DFT results

Within transition-state theory on RPBE//r²SCAN+rVV10, the reaction Si2H5* → SiH2* + SiH3* (decomposition of an adsorbed fragment; the group's SiH3 moves to a surface Ge atom that is three or more bonds from its site, and its Si atom bonds to a surface Ge atom that is two bonds from its site) at the two atoms of one dimer (Ge-Si2H5 and Ge-H) on otherwise clean 1 ML Ge/Si(001)-(2×1) (2.36 nm² cell) (remark: r2SCAN+rVV10 missed its lab check on barriers; a lower path may exist; a state with two lone dangling bonds may have a lower, spin-polarized form) is found to have a decadic logarithm of the kinetic constant for passing over the barrier, k in s⁻¹, at 400 °C of -5.7, a decadic logarithm of the kinetic constant for passing over the barrier, k in s⁻¹, at 600 °C of -1.5, a decadic logarithm of the kinetic constant for passing over the barrier, k in s⁻¹, at 800 °C of 1.2 and a decadic logarithm of the kinetic constant for passing over the barrier, k in s⁻¹, at 1000 °C of 3.0.

Randomly located hydrogen interstitial defects (H_i) in aluminum (No. 225) (12.0 per 100 lattice sites) was studied in PBEsol, where its density of states at the Fermi level equals 0.38 states/(eV atom).

Within rev-vdW-DF2//r²SCAN+rVV10, trisilylamine adsorbed on dried amorphous SiO2, with strained, exposed Si and 1.4 free OH per nm² (coverage 0.69 per nm², reacted: split into Si2NH6 (on Si) and SiH3 (on O), 1 Si-N bond opened) (remark: the same calculation in r2SCAN+rVV10 missed its lab check; one small patch, and a learned potential made the glass; the surface is metastable, as it has a lower form; other products may be lower) is found to have a reactive adsorption energy E_ads vs. gas-phase adsorbate (more negative = stronger binding) of -2.23 eV.

Within ωB97X-D3(BJ), the transition state of the gas-phase silylation Si(CH3)3(N(CH3)2) + SiH4 → CH3N(CH3)Si(CH3)2SiH3 + CH4 (singlet path) is found to have an imaginary frequency magnitude of 1025 cm-1, an additional inter-reactant Si–H bond distance of 1.74 Å, a Mayer bond order of the additional Si–H bond between the two reactants of 0.25 and a Hirshfeld fragment charge (first reactant) of 0.24 e.

GaN (P63mc) with Se on 1.39% of the N sites (6.1×10²⁰ cm⁻³) (periodic array of neutral dopants, at the undoped r2SCAN lattice, no spin-orbit coupling) was studied in r2SCAN (remark: the same calculation in HSE06 missed its lab check), where its optical effective mass along the c axis (undoped host, rigid bands, same electron concentration) equals 0.343 mₑ and its m*_opt ⊥ c (undoped host, rigid bands, same n) equals 0.386 mₑ.

Within r²SCAN+rVV10, a neutral Pb atom on Si's site in clean Si(001)-(2×1) surface (2.36 nm² cell) (remark: this method missed its lab check) is found to have a segregation energy from layer 9 to the surface layer, negative if favorable of -1.75 eV, a second-layer (first subsurface layer) segregation energy, referenced to the ninth layer, negative if favourable of -0.49 eV, an E(layer 3, between dimer rows) − E(layer 9) of -0.43 eV, a segregation energy from the ninth to the third atomic layer (under a dimer row), negative if favourable of -0.24 eV, a segregation energy from the ninth to the fourth atomic layer (between the dimer rows), negative if favourable of -0.33 eV and an E_seg(9→4), site below a dimer row, negative = favourable of 0.08 eV.

Within PBEsol, orthorhombic Pca2₁ HfO2 ((111) film at +1% biaxial strain, single domain, axis 1 the long one and 3 along the polarization as counted from fluorite) (remark: not checked against measurements) is found to have a piezoelectric stress coefficient e33 of -1.28 C m⁻², a piezoelectric stress coefficient e31 of -1.85 C m⁻², a piezoelectric stress coefficient e32 of -1.45 C m⁻², a piezoelectric stress coefficient e15 of -0.30 C m⁻² and a piezoelectric stress coefficient e24 of 0.68 C m⁻².

Within r2SCAN, an O atom (bonded to 1 In, 1 Ga and 1 Zn at 1.84 to 2.07 Å) (the higher in coupling of 2 such) in amorphous In-Ga-Zn oxide (In:Ga:Zn = 1:4:1) (defect-free, quenched sample 1) (remark: such values missed their lab check; a learned potential made the glass; the sign means little, as η is near 1) is found to have an oxygen-17 quadrupolar coupling C_Q of 4.72 MHz and a quadrupolar asymmetry parameter η_Q of 0.97.

Within LAK on r²SCAN geometries, an In atom (bonded to 5 O; 3.09 Å from the defect) at interstitial H (charge +1; as a hydroxyl; nearest metals Zn at 2.4 Å, In at 2.6 Å, In at 2.9 Å, In at 3.1 Å and Ga at 3.2 Å) in low-density amorphous structure of InGaZnO4 at 5.24 grams per cubic centimetre (remark: such values missed their lab check, which had only other elements; a learned potential made the glass) is found to have a ¹¹⁵In NMR quadrupolar coupling parameter C_Q of 226 MHz.

Within scalar-relativistic r²SCAN, a single gas-phase pair of neutral Rb and Bi atoms (lowest electronic state found) is found to have a highest occupied orbital eigenvalue ε_H at 0.8 Å of -3.83 eV, a highest occupied orbital eigenvalue ε_H at 0.9 Å of -3.85 eV, a highest occupied orbital eigenvalue ε_H at 1 Å of -3.93 eV, a highest occupied orbital eigenvalue ε_H at 1.1 Å of -3.98 eV, a highest occupied orbital eigenvalue ε_H at 1.2 Å of -3.98 eV and a highest occupied orbital eigenvalue ε_H at 1.3 Å of -3.94 eV.

The initial uptake of tricarbonyl(2,3-dimethylbutadiene)ruthenium with no inhibitor on bare Pt(111) surface versus a methylated amorphous SiO2 surface used to model SiOCH, with 2.8 Si-CH3 and 1.4 OH per nm² (precursor at 10 Pa) was studied in transition-state theory on optB88-vdW//r²SCAN+rVV10 (no better than guessing on published processes) (remark: r2SCAN+rVV10 missed its lab check on sticking probabilities; first steps on ideal surfaces, not a film's selectivity; one patch of a glass that a learned potential made; the limits are for a further step that takes 1 s or no time; the slab may have a lower form; this approach missed its lab check on selectivity; uptake on Pt(111) may be too high; uptake on SiOCH may be too low), where its lower bound on the base-10 logarithm of the uptake rate on Pt(111) relative to SiOCH at 250 °C equals 9.7, its lower bound on the base-10 logarithm of the uptake rate on Pt(111) relative to SiOCH at 350 °C equals 9.2, its upper bound on log10 of the uptake-rate ratio, Pt(111) to SiOCH, at 250 °C equals 11.5 and its upper bound on log10 of the uptake-rate ratio, Pt(111) to SiOCH, at 350 °C equals 11.7.

Al(CH3)2/Co(0001) was studied in rev-vdW-DF2 (remark: this method missed its lab check), where its formation energy (reference species: Al(s), CH4(g), H2(g)) equals 0.09 eV.